Calculated properties

1. shorted metal-ferroelectric-metal structure of Pca2_1 Hf0.5Zr0.5O2(001) with Ti-terminated TiN(111) as top and bottom electrodes, 8 cation planes thick, ordered alloy, rock-salt TiN strained to fit the film, abrupt single-domain model, polarization counted from cubic fluorite, with 1 O added for each outermost cation at its top interface, polarized away from the top interface: PBEsol with a finer k-mesh on r²SCAN+rVV10 geometries (remark: the same calculation in HSE06 missed its lab check; the film became distorted at an interface) EC − EF at the interface that the polarisation points towards 0.28 eV
2. orthorhombic (Pca2_1) Hf0.5Zr0.5O2(111) ferroelectric capacitor with Ru(0001) electrodes at zero bias, 6 cation planes, ordered alloy film, hcp Ru strained in-plane to the film, monodomain with abrupt interfaces, P from cubic fluorite, top electrode's first atomic layer swapped entirely for Al, up-polarized (toward the top interface): LDA on r²SCAN+rVV10 geometries (remark: the same calculation in HSE06 missed its lab check) Φn (P pointing away from the interface) 1.40 eV, EC − EF at the interface that the polarisation points towards 1.07 eV, hole injection barrier at the electrode from which the polarization points away 2.55 eV, depth of the valence-band maximum below the electrode Fermi level (P toward the interface) 2.89 eV